HSE gives VHfSe2Te2 (space group P-6m2) a total magnetic moment per atom of 0.20 Bohr magnetons per atom. SOGGA predicts that NiCu2W (space group P4/mmm) (at the lattice parameters of WRu2Ni) has a total magnetic moment per atom of 0.56 Bohr magnetons per atom. WC gives Al3Fe2Mn (space group P4/mmm) (at a pressure of 12 GPa) a total magnetic moment per atom of 0.52 Bohr magnetons per atom. OFR2 predicts that WRuCoNi (space group Pmmm) (+3% biaxial strain in the (001) plane) has a total magnetic moment per atom of 0.23 Bohr magnetons per atom. optPBE-vdW gives RhVSb (space group F-43m) a total magnetic moment per atom of 0.33 Bohr magnetons per atom. BEEF-vdW predicts that Pd5FeCo2 (space group I4/mmm) has a total magnetic moment per atom of 1.09 Bohr magnetons per atom. r²SCAN gives SnMn2S4 (space group Cmmm) (shear strain of +1.5% between the [010] and [100] directions) a total magnetic moment per atom of 0.00 Bohr magnetons per atom. GGA-PBEsol gives AuAg2MnS4 (space group I-42m) (+1% (001) biaxial strain) a total magnetic moment per atom of 0.25 Bohr magnetons per atom. r²SCAN gives Cr4Te5Se3 (space group R3) a total magnetic moment per atom of 0.91 Bohr magnetons per atom. GGA-PBEsol predicts that Ru3NbN4 (space group Pm-3m) (remark: doubtful) has a total magnetic moment per atom of 0.12 Bohr magnetons per atom. r2SCAN+SOC gives VCrB4 (space group Pmmm) a total magnetic moment per atom of 0.27 Bohr magnetons per atom. r2SCAN+rVV10 predicts that CrPbInF6 (space group P3) has a total magnetic moment per atom of 0.33 Bohr magnetons per atom.